DFT results

When LaZn2B (P6222) is calculated with SevenNet-l3i5 (machine-learned potential) (remark: without LO-TO splitting), the top zone-centre optical mode is 550 cm-1.

When GeHfO4 (P-3m1) (P3m1 order with 38% unlike pairs) is calculated with PBE (remark: doubtful: it includes the strain energy of another functional's geometry), the energy relative to the P-6m2 ordering is 65.81 meV atom⁻¹.

When Li8IrO6 (R-3) (at 2.5 GPa) is calculated with WC, the density of states within about 0.4 eV of the Fermi energy is 0.322 states/eV per atom, the degree of spin polarisation around E_F is -46.63 % and the largest local magnetic moment (spin contribution) is 0.455 μ_B.

We ran PBEsol on Ga3AlAs4 (R3m) (+3% uniaxial strain along [1-100]) and found that its directional harmonic mean hole mass ⟨1/m_h*⟩⁻¹ is 0.072 m₀, its total energy per atom referenced to zero strain is 6.760 meV atom⁻¹ and its uniaxial normal stress (compression negative) is 3.244 GPa.

When WMoO6 (Imma) (at 3 GPa) is calculated with HSE06@PBE, the calculated band-gap energy is 1.81 eV.

We ran PET-OMat-S (machine-learned potential) on CsBiO3 (Pm-3m) (-0.8% uniaxial strain along [001]) and found that its total energy per atom referenced to zero strain is 0.571 meV atom⁻¹ and its uniaxial normal stress (compression negative) is -1.341 GPa.

When Ge2N2O (Cmc21) (-1.5% uniaxial strain along [001]) is calculated with PBEsol, the electron band mass is 0.32 m₀.

When GeSi5 (Pmma) (-2.4% uniaxial strain along [010], other dimensions held) is calculated with WC (remark: doubtful: the k-points may have missed a band edge, or a crossing of bands), the calculated band-gap energy is 0.28 eV.